monoclinic WP2, (100)-oriented surface, 14.9 Å thick | optB88-vdW | workfunction: 4.90 eV
GeSb2Se2Te2 (R-3m, No. 166), (11-20)-oriented surface, 8.5 Å thick | PBEsol (remark: doubtful) | workfunction: 4.34 eV
NbTaTiC3 (I4mm, No. 107), (110)-oriented surface, 8.9 Å thick | LDA | workfunction: 3.92 eV
L11 CuPt, (10-10)-oriented surface, 4.7 Å thick | vdW-DF-C09 | workfunction: 5.42 eV
Bi2Te3-type In2Te3 (R-3m, No. 166), sheet, 1-layer | r2SCAN+D3(BJ) | workfunction: 5.56 eV
orthorhombic MoGe2, (100)-oriented surface, 9.5 Å thick | optB86b-vdW | workfunction: 4.91 eV
bct Sn (I4/mmm), (110) surface, 20.1 Å film | PBE | workfunction: 3.99 eV [observed: Sn (γ): work function 4.38 eV (outgassed surface, photoelectric threshold)]
BaLi4N2 (I41/amd, No. 141), (110)-oriented surface, 5.5 Å thick | PBE | workfunction: 2.12 eV
TiCoSi (Pnma), (100) surface, 12.1 Å film | LDA | workfunction: 4.93 eV
HfSnSe4, sheet | r2SCAN | workfunction: 6.19 eV
WS2, Br substituting for S in a sheet, 1 in 24 | RPBE (remark: doubtful) | workfunction: 3.88 eV
MoPt2-type Ni2V, (001)-oriented surface, 11.3 Å thick | PBEsol | workfunction: 5.00 eV
CaPd2As2, (100) film, about 9 Å thick (on the ordered crystal's own axes), with P for the outermost As | r2SCAN | workfunction: 4.02 eV
AuCuSnBi (P3m1), (11-20) surface, 8.9 Å film | PBE | workfunction: 4.37 eV
TiTa2C3 (Immm, No. 71), (001)-oriented surface, 18.8 Å thick | PBE | workfunction: 4.03 eV
CuSe (P63/mmc), (10-10) surface, 6.7 Å film | PBEsol | workfunction: 5.52 eV
GeBi2Te4 (R3m, No. 160), sheet, 2L | PW91 (remark: doubtful) | workfunction: 5.36 eV
TiS, (10-10) film, about 8 Å thick, with O for the outermost S | PBE | workfunction: 2.60 eV
BeTiB (P-6m2), (11-20) surface, 4.9 Å film | PBE | workfunction: 4.27 eV
rock-salt InN (Fm-3m), (001) surface, 7.0 Å film | PBEsol (remark: doubtful) | workfunction: 4.30 eV
AlNiLaSb (Pmn21, No. 31), (100)-oriented surface, 4.2 Å thick | PBE | workfunction: 4.50 eV
CuAl5 (P2/m), (001) surface, 13.3 Å film | LDA | workfunction: 4.31 eV
LaTe3, sheet | rev-vdW-DF2 | workfunction: 5.54 eV
IrRu (R-3m, No. 166), (11-20)-oriented surface, 6.7 Å thick | PBEsol | workfunction: 4.57 eV